DFT results

When Ag1 Ga1 Te3 Zn1 [Cm, No. 8] is calculated with SCAN (remark: doubtful: it includes the strain energy of another functional's geometry), the E_form is -0.32 eV/atom.
When Cl12 Cs1 I2 Rb1 [R3̄m, No. 166] is calculated with hybrid DFT (HSE06), the E_form is -0.61 eV/atom.
We ran DFT (LDA) on scheelite hafnium germanate (remark: doubtful: it includes the strain energy of another functional's geometry) and found that its E_form is -3.02 eV/atom.
When Mo2Si3C5 [Imm2] is calculated with DFT (r2SCAN), the E_form is 0.25 eV/atom.
We ran rVV10 on a 2D form of Hf2 Se3 Te3 V1 [Cm, No. 8] (layer number N = 1) and found that its E_form is -0.69 eV/atom.
We ran DFT (r2SCAN) on Mn1 Se4 Y2 [Fd3̄m, No. 227] (remark: doubtful: it includes the strain energy of another functional's geometry) and found that its E_form is -1.83 eV/atom.
When Co1 Fe12 Ni1 Pt2 [I4/mmm, No. 139] is calculated with DFT-PBEsol, the E_form is -0.01 eV/atom.
We ran hybrid DFT (HSE06) on S1 Sc6 Se5 [C2/m, No. 12] (remark: doubtful: it includes the strain energy of another functional's geometry) and found that its E_form is -1.84 eV/atom.
We ran r²SCAN+D3(BJ) on Ba3 S5 Si1 [P4̄3m, No. 215] and found that its E_form is -1.99 eV/atom.
We ran hybrid DFT (HSE06) on Cd3 S2 Se2 Te2 Zn3 [Cm, No. 8] and found that its E_form is -0.72 eV/atom.
When C3 N1 Y8 [R3̄m, No. 166] is calculated with DFT (r2SCAN), the E_form is -0.68 eV/atom.
We ran DFT (LDA) on B19 WIr (remark: doubtful: it includes the strain energy of another functional's geometry) and found that its E_form is -0.32 eV/atom.
We ran r²SCAN+D3(BJ) on Ir1 N3 Sr3 [P6₃/m, No. 176] and found that its E_form is -0.70 eV/atom.
When Al1 F6 Ir1 [R3̄, No. 148] is calculated with DFT (LDA) (remark: doubtful: it includes the strain energy of another functional's geometry), the E_form is -2.57 eV/atom.
When Al5 Rh1 Ru4 [P4/mmm, No. 123] is calculated with r²SCAN+SOC (remark: doubtful: it includes the strain energy of another functional's geometry), the E_form is -0.82 eV/atom.
When Ca1 Cd1 Mg2 Se2 Te2 [I4/mmm, No. 139] is calculated with DFT (LDA), the E_form is -1.03 eV/atom.